DFT results

Q: What does r²SCAN with HSE06 band edges give for a vacant S site in Sc2ZnS4 thiospinel (remark: further charges may be stable)?
A: The ε(+/2+) − E_v is 1.50 eV, the E_c − ε(+/2+) is 0.07 eV, the ε(0/+) − E_v is 1.55 eV and the E_c − ε(0/+) is 0.02 eV.

Task: estimate the DFT-HSE06 result for an O-on-P substitution in Sn2Zn2As3P in C2.
Answer: ε(-/+) − E_v 0.58 eV and E_c − ε(-/+) 0.39 eV

Q: What does r²SCAN+U give for the (001) FeDyO3 orthoferrite surface (outermost layer 2 O, subsurface O, from the bulk band edges) (remark: 4f levels left out)?
A: The ionization potential (IP) is 5.96 eV.

Task: estimate the r²SCAN+rVV10 with HSE06 band edges result for Ge vacancy in stannite Ag2CdGeSe4 in I-42m (in the growth that favours it most) (remark: further charges may be stable).
Answer: formation energy with the Fermi level at midgap 2.37 eV